LuV₂O₆ (P-1) was studied in r2SCAN+U, where its maximum local moment m_max equals 0.70 Bohr magnetons and its saturation magnetization equals 0.00 T.